First-principles data

scandium niobium oxide (ScNbO₄) (space group I4₁/a) by SevenNet-0 (machine-learned potential) -> V/N 11.4 Å^3/atom
Sc2Ti3N4 (space group P-3m1) by SevenNet-0 (machine-learned potential) -> V/N 11.4 Å^3/atom
calcium bismuth oxide (Ca₅Bi₂O₂) (space group P4/mmm) by SevenNet-0 (machine-learned potential) -> V/N 24.8 Å^3/atom
Sc2Au4Cd3 (space group P-3m1) by HSEsol -> V/N 18.7 Å^3/atom